Simulation summary

crystal; space group; system; theory; wavenumber of the lowest-lying optical phonon at the Brillouin zone centre (negative if imaginary) [1/cm]
Pt2ZnAg; P4/mmm, no. 123; -3% biaxial strain in the (001) plane; GGA-PBEsol; 98.42